formula; space group; system; theory; workfunction [eV]
YTiGe; P4/nmm; (100) surface, 8.0 Å film; PBEsol; 3.5